{"compound": "InGaZnO₄ in the amorphous phase", "system": "Ga atom (bonded to 4 O; 3.39 Å from the defect) at an O vacancy holding two H (charge 0; as two H on metals; the missing O was bonded to 3 In and 1 Zn; nearest metals In at 1.8 Å, Zn at 2.0 Å, In at 2.2 Å, In at 2.6 Å and Ga at 3.5 Å)", "method": "DFT (r2SCAN)", "remark": "such values missed their lab check; a learned potential made the glass; includes a lasting rearrangement of the glass", "⁷¹Ga quadrupole coupling constant (C_Q) [MHz]": 15.9, "electric field gradient asymmetry parameter": 0.72}